First-principles data

## 4H-silicon carbide, Nb_{Si}, 4H polytype, charge -1, spin 1, on the quasi-cubic site of Si, about C3v symmetry, nucleus: Nb with 5 C at 2.08 to 2.78 Å, part of the defect and with the most spin
DD-PBE0 on HSE06 geometries results
integrated spin magnetization in the atom's Voronoi volume: 1.231 electrons

## H2O2* → OOH* + H* on Rh(111) with 2.5 Me-amd per nm², 1.57 nm² cell, Me-amd: N,N'-dimethylacetamidinate
harmonic transition-state theory on RPBE//rev-vdW-DF2 results
remark: any barrier to entering the layer is left out; may be too fast, as any rise to the separated fragments isn't counted; a reactant or product has no intact minimum
log10(sr) at 300 °C, with sr the reactive sticking coefficient without blocking by the layer: -7.2

## amorphous InGaZnO_x (In/Ga/Zn molar ratio 2/3/1), O atom (neighbours Ga at 1.99 Å (which has 5 O), Ga at 2.04 Å (5 O), In at 2.13 Å (4 O), In at 2.20 Å (6 O); 2.48 Å from the defect) at interstitial H (charge -1; as H on metal; nearest metals Ga at 1.7 Å, In at 1.9 Å, Ga at 2.8 Å, Ga at 3.0 Å and Ga at 3.0 Å)
r2SCAN results
remark: such values missed their lab check; a learned potential made the glass; usually not the lowest form at this charge
¹⁷O NMR quadrupolar coupling parameter C_Q: 2.18 MHz
EFG asymmetry parameter η: 0.78

## second transition state for Al–N bond cleavage in the AlN cluster model AlF2(H2O)-NHAl(OH)2(H2O) by HF and H3O⁺ in aqueous solution, 3 further explicit waters, etchant at 1 mol/L, its parts already together, a path on which the metal first binds the new group; at this point: Al-N breaks
ωB97M-V/SMD//B3LYP-D4 results
Al-N Wiberg bond order (bond to the leaving group): 0.07
IAO partial charge of the central Al: 1.63 e
net atomic charge of the leaving N from IAO population analysis: -1.09 e

## hydroxylated monoclinic HfO2(-111), with 2.3 terminal OH and 2.3 bridging OH per nm², surface O atom (bonded to H and Hf, and to Ge of the adsorbate; 0.2 Å above the adsorbate-free surface's top heavy atom) beside intact adsorbed GeCl4, coverage 0.76 per nm²
r²SCAN+rVV10 results
remark: at best metastable, as a reacted form is lower
bond length d(O-H): 0.96 angstrom
bond length d(O-Hf): 2.15 angstrom
O–Ge bond length to the adsorbate: 1.91 angstrom

## m-zirconium dioxide, Au_{Zr}, charge 0, spin 1/2, about C1 symmetry, nucleus: Au with 4 O at 1.94 to 2.01 Å, part of the defect, 3.03 Å from the atom with the most spin
DD-PBE0 on HSE06 geometries results
remark: this charge is never the stable one
integrated spin magnetization in the atom's Voronoi volume: 0.010 electrons

## α-cristobalite SiO2(101) with a single-silanol density of 4.9 nm⁻², band of the bend of CH bonded to two C and Ru (the 2nd highest in wavenumber of 5 such; one mode per cell) at the reacting site before the step O-Ru(C5H5)* + H2O + H2O → O-Ru(OH)* + CpH + H2O (earlier: RuCp2 binds at O-H and loses Cp as CpH), 1.6 nm² surface cell
r²SCAN+rVV10 results
remark: such values missed their lab check in r2SCAN+rVV10
harmonic vibrational wavenumber ν̃: 1257 cm⁻¹
harmonic wavenumber with deuterium substituted for hydrogen: 986 cm⁻¹

## bare θ-TaN(0001), ending in Ta, F atom (in F4Mo; bonded to Mo; one of 2 alike) of reacted MoF6 (split into F4Mo (on Ta) and 2 × F (on Ta)), coverage 1.12 × 10¹⁴ cm⁻²
r²SCAN+rVV10 results
remark: the surface is metastable, as it has a lower form; other products may be lower
bond length d(F-Mo): 1.86 angstrom
vertical distance above the highest heavy atom of the adsorbate-free surface: 3.2 angstrom

## amorphous indium gallium oxide with an atomic In:Ga ratio of 1:1, O atom (of a hydroxyl; neighbours Ga at 1.99 Å (which has 5 O), In at 2.29 Å (6 O); H at 0.971 Å; 0.97 Å from the defect) at interstitial H (charge -1; as a hydroxyl; nearest metals Ga at 2.4 Å, In at 2.5 Å, In at 2.6 Å, Ga at 3.1 Å and In at 3.2 Å)
r2SCAN results
remark: such values missed their lab check; a learned potential made the glass; metals trap two of the electrons, and in HSE06 such forms are almost never as stable as charge +1; includes a lasting rearrangement of the glass
¹⁷O NMR quadrupolar coupling parameter C_Q: -5.65 MHz
EFG asymmetry parameter η: 0.46

## fluorinated α-Al2O3 (0001) surface with an F coverage of 10.2 nm⁻², reaction Al* + F* + CH3COOH(g) → Al(CH3COO)* + HF(g) at a top Al atom (originally bonded to 3 F and 3 O), 1.37 nm² supercell with the surface rebuilt
r²SCAN+rVV10 results
remark: not checked against measurements; the surface has many rebuilt forms, and lower ones may exist
energy change on ligand uptake: -1.36 eV

## Li2Sn5 in P4/mbm, r2SCAN structure
HSE06 results
average Fermi velocity: 13.4 ×10⁵ m/s

## the reaction Ir(hfac)(CO)2* → Ir(CF3C(O)CC(CF3)O)(CO)2* + H* on Ir(211) precovered with 7.7 CO per nm², 1.82 nm² cell, hfac: hexafluoroacetylacetonate
harmonic transition-state theory on r²SCAN+rVV10//rev-vdW-DF2 results
remark: the same calculation in rev-vdW-DF2 missed its lab check on clean surfaces' barriers; may be too fast, as any rise to the separated fragments isn't counted
log10(sr) at 300 °C, with sr the reactive sticking coefficient without blocking by the layer: 0.0

## zinc-blende AlP in F-43m, Ta on Al's site, charge +2, no free-carrier scattering, 1e20 defects/cm³
PBEsol (partly with r²SCAN force constants) + T-matrix and Boltzmann transport results
remark: the same calculation in r2SCAN missed its lab check on dopants that give free carriers; from a small supercell, whose images affect the defect strongly
average phonon-defect scattering rate at 1 THz due to the mass difference only: 2.1 ns⁻¹
average phonon-defect scattering rate at 1.5 THz due to the mass difference only: 29 ns⁻¹
average phonon-defect scattering rate at 2 THz due to the mass difference only: 430 ns⁻¹
average phonon-defect scattering rate at 3 THz due to the mass difference only: 70 ns⁻¹
average phonon-defect scattering rate at 4 THz due to the mass difference only: 48 ns⁻¹
average phonon-defect scattering rate at 6 THz due to the mass difference only: 46 ns⁻¹

## CH3OH* → CH2OH* + H* on Ru(0001) precovered with 2.9 PF3/nm², supercell area of 1.02 nm²
rev-vdW-DF2 results
remark: not checked against measurements
reaction energy at infinite separation of the adsorbed species: -0.14 eV

## β-ZrF4 (100) facet, ligand transfer F* + Ga(NMe2)3 → NMe2* + GaF(NMe2)2, which hands NMe2 to a top Zr atom (originally bonded to 6 F), 1.54 nm² supercell
RPBE//r²SCAN+rVV10 results
remark: not checked against measurements
adsorption energy before reaction (negative if bound): 0.10 eV
reaction energy at infinite separation of both reactants and products: 0.21 eV
final-state energy before desorption, relative to the separated reactants: 0.69 eV
energy change on desorption of the gaseous product: -0.48 eV

## MoCl5 adsorbed on hydroxylated β-Ga2O3(010) with 5.8 terminal OH and 5.8 bridging OH per nm², molecular adsorption, coverage 0.73 nm⁻²
ωB97M-V//r²SCAN+rVV10 results
remark: not checked against measurements; at best metastable, as a reacted form is lower in r2SCAN+rVV10; a bond of the surface opens
Ead (negative values indicate attraction to the surface): -2.44 eV

## ZnO (P63mc) with H on 1.39% of the O sites (5.9×10²⁰ cm⁻³), periodic array of neutral dopants, at the undoped r2SCAN lattice, no spin-orbit coupling
r2SCAN results
remark: not checked against measurements
ΔE on doping of the lowest split VBM level: -0.277 eV
share of the valence-band-edge spectral weight in the lowest split level: 11 %
shift caused by doping in the second lowest of the levels split from the top of the valence band: 0.008 eV
spectral weight of the second-lowest sublevel of the split valence band edge: 84 %

## gas-phase addition Mo((CH3)3CN)2Cl2 + H2O → Mo((CH3)3CNH)((CH3)3CN)(OH)Cl2
transition-state theory with Eckart tunneling on ωB97M-V//ωB97X-D3(BJ) results
remark: not checked against measurements; may be far slower at low pressure
log10 of the fraction of collisions leading to reaction at 100 °C (high-pressure limit): -11.2
log10 of the fraction of collisions leading to reaction at 200 °C (high-pressure limit): -10.1
log10 of the fraction of collisions leading to reaction at 300 °C (high-pressure limit): -9.2
log10 of the fraction of collisions leading to reaction at 400 °C (high-pressure limit): -8.6

## amorphous gallium zinc oxide with an atomic Ga:Zn ratio of 2:1, Zn atom (bonded to 5 O; to 4 O without the defect; 3.58 Å from the defect) at an O vacancy holding two H (charge 0; as two H on metals; the missing O was bonded to 2 Ga and 1 Zn; nearest metals Ga at 1.7 Å, Zn at 1.8 Å, Ga at 2.1 Å, Ga at 3.0 Å and Ga at 3.3 Å)
r2SCAN results
remark: not checked against measurements; a learned potential made the glass; with the core hole its sign may differ
ΔEB(Zn 1s, initial state) with respect to the pristine-film Zn average: -0.17 eV
change in the atom's initial-state Zn 1s binding energy on introducing the defect: -0.48 eV

## isolated slab with 6 metal-atom layers built from bulk ferroelectric Pca21 Hf0.5Zr0.5O2 in the (001) orientation, c is the polar axis, cation planes alternate between Hf and Zr, top and bottom surfaces each gain 1 HCl per cell (26 Å²), face names follow the as-cut polarization
r²SCAN+rVV10 results
remark: not checked against measurements; the film left that phase as it relaxed, and what it became depends on the search; rough, as the bare film leaves this phase
E_ads per HCl on the clean slab (negative if exothermic): -2.141 eV

## bare Ge(100) showing the p(2×2) buckled-dimer structure, reaction Zr(NMe2)4 → Zr(NMe2)3* + NMe2* (dissociative adsorption), 1.28 nm² supercell
r²SCAN+rVV10 results
change in zero-point energy on adsorption, before reaction: 0.06 eV
ZPE correction to the reaction energy, separated reactants → product: 0.04 eV

## AlHI2 on the (101) face of Al/Cu-terminated θ-CuAl2
rev-vdW-DF2 results
ΔZPE of adsorption: 0.01 eV
Bader charge on the adsorbate (net): -0.22 e
work-function difference between the surface with and without the adsorbate, one adsorbate per 1.41 nm²: 0.12 eV
highest harmonic vibrational frequency of the adsorbate: 1855 cm⁻¹

## the second transition state in the aqueous cleavage of the Si-O bond of Si(OH)3-OH by F⁻, 1 further explicit water, etchant at 1 mol/L, associative path; at this point: Si-O breaks and H transfer
ωB97M-V/SMD//B3LYP-D4 results
Si-O Wiberg bond order (bond to the leaving group): 0.16
IAO partial charge of the central Si: 1.96 e
net atomic charge of the leaving O from IAO population analysis: -1.00 e

## gaseous SbS, name: antimony monosulfide
G0W0@ωB97X-D3(BJ)//ωB97X-D3(BJ) results
remark: not checked against measurements
electron binding energy of occupied level 1, numbered downward from the highest with degenerate levels taken together: 7.6 eV
electron binding energy of occupied level 2, numbered downward from the highest with degenerate levels taken together: 9.8 eV
electron binding energy of occupied level 3, numbered downward from the highest with degenerate levels taken together: 10.3 eV
electron binding energy of occupied level 4, numbered downward from the highest with degenerate levels taken together: 10.7 eV
electron binding energy of occupied level 5, numbered downward from the highest with degenerate levels taken together: 11.1 eV
electron binding energy of occupied level 6, numbered downward from the highest with degenerate levels taken together: 15.7 eV

## fluorinated wurtzite ZnO(10-10) slab, 11.9 F per nm², Cl atom (bonded to Si, and to Zn of the surface) of intact adsorbed SiMe3Cl, coverage 0.75 × 10¹⁴ cm⁻²
PBEsol ΔSCF on r²SCAN+rVV10 geometries results
remark: not checked against measurements; the surface is metastable, as it has a lower form; at best metastable, as a reacted form is lower; a bond of the surface opens
Cl 2p3/2 XPS chemical shift from Cl bound to Si in gas-phase chlorotrimethylsilane (TMSCl): 1.22 eV

## beta-silicon nitride, P_{Si}–P_{Si}, μ_tot(q = -1) = 1 μB, μ_tot(q = -2) = 0 μB
DD-r²SCAN results
remark: it has rearranged away from the named sites; one charge is never the lowest (negative U)
ΔQ in the one-dimensional configuration coordinate diagram (-1/-2): 2.13 amu^½ Å
maximum atomic displacement between charge states -1 and -2: 0.26 angstrom

## amorphous In-Ga oxide (In:Ga = 2:1), O atom (bonded to 2 In and 1 Ga; 2.95 Å from the defect) at interstitial H (charge +1; as a hydroxyl; nearest metals In at 2.6 Å, Ga at 2.6 Å, In at 2.7 Å, In at 2.8 Å and In at 3.5 Å)
HSE06 on r²SCAN geometries results
remark: such values missed their lab check; a learned potential made the glass
¹⁷O NMR quadrupolar coupling parameter C_Q: 5.14 MHz

## polar orthorhombic ZrO2 (space group Pca2_1) with 3.12% of the cations replaced by Y and 1.56% of the anions replaced by H, zero stress, one Zr31YO63H special quasirandom structure (SQS)
r²SCAN+rVV10 results
average volume per cation: 34.03 Å^3
average anion off-centring along the polar direction, relative to the fluorite sites: 0.284 angstrom

## carbon in Fd-3m, Mg_{C}–Sn_{C}, charge -1, spin 1/2, about C1 symmetry, nucleus: Mg with 9 C at 1.82 to 2.07 Å and 1 Sn at 2.30 Å, part of the defect, 1.82 Å from the atom with the most spin
DD-PBE0 on HSE06 geometries results
remark: the sign means little, as η is near 1
²⁵Mg nuclear quadrupole coupling constant: -10.7 MHz

## InGaZnO4 in the amorphous state, O atom (bonded to 2 In and 2 Zn; 3.04 Å from the defect) at an O vacancy holding one H (charge -1; as H on metal; the missing O was bonded to 3 In and 1 Zn; nearest metals In at 1.7 Å, Zn at 1.7 Å, In at 2.1 Å, In at 2.5 Å and Ga at 3.6 Å)
r2SCAN results
remark: not checked against measurements; a learned potential made the glass; it may ionize in a larger cell; metals trap two of the electrons, and in HSE06 such forms are almost never as stable as charge +1; without the cell's charged background, about 0.2 eV higher per unit of positive charge; with the core hole its sign may differ
ΔEB(O 1s, initial state) with respect to the pristine-film O average: 0.47 eV
change in the atom's initial-state O 1s binding energy on introducing the defect: -0.12 eV

## Si(100)-(2×1), with one H on each dimer atom, band of the antisymmetric deformation of CH3 bonded to Si (6 modes per cell) at the reacting site after the step Si-H* + SiMe3Cl → Si-SiMe3* + HCl, 1.2 nm² cell
PBEsol results
remark: not checked against measurements; the product may have lower forms
infrared band strength per cell for out-of-plane polarisation: 4.6 km/mol

## Cu in Fm-3m, cleavage through a sheet of Mn on Cu sites in the (100) plane, 3.92 Mn per nm² or 1 per 4 primitive cells of the plane, neutral cell, cut between atomic planes 1.79 Å apart
RPBE on rescaled r²SCAN geometries results
remark: the same calculation in r2SCAN missed its lab check
segregation energy per Mn atom from the bulk to the relaxed fracture surface (negative for an embrittler): 0.10 eV
relative change in relaxed W_sep vs. the pure crystal: 2.5 %